## NiBi3 (Pnma, orthorhombic), r2SCAN structure, axes b < a < c
HSE06 results
remark: without dispersion, so weakly bound layers or chains may lie too far apart
a-axis ρ₀λ figure of merit in the constant-mean-free-path approximation: 39.8 ×10⁻¹⁶ Ω m²
resistivity–mean free path product for transport along b, constant-λ approximation: 13.5 ×10⁻¹⁶ Ω m²
ρλ along the c axis at constant λ: 31.4 ×10⁻¹⁶ Ω m²
ρ×λ figure of merit (constant mean free path, from the isotropic average of the conductivity tensor): 22.9 ×10⁻¹⁶ Ω m²

## SiCl4* → SiCl3* + Cl* on Rh(211)
optB88-vdW//rev-vdW-DF2 results
remark: not checked against measurements
ΔE of reaction with adsorbates at infinite separation: -2.01 eV

## gas-phase dissociation SnH(OMe)2⁻ → Sn(OMe)2 + H⁻
ωB97M-V//ωB97X-D3(BJ) results
remark: not checked against measurements
dissociation energy at 0 K: 2.74 eV

## underdense amorphous InGaZnO4 of density 4.75 g/cm³, O atom (bonded to 2 In and 1 Ga; 2.92 Å from the defect) at interstitial H (charge +1; as a hydroxyl; nearest metals In at 2.5 Å, In at 2.5 Å, Zn at 2.6 Å, In at 2.7 Å and In at 2.7 Å)
r²SCAN results
remark: not checked against measurements; a learned potential made the glass; without the cell's charged background, about 0.2 eV higher per unit of positive charge; with the core hole its sign may differ
initial-state O 1s core-level binding energy shift relative to the O average in the defect-free film: 0.23 eV
initial-state O 1s core-level binding energy shift relative to the same atom in the defect-free structure: 0.34 eV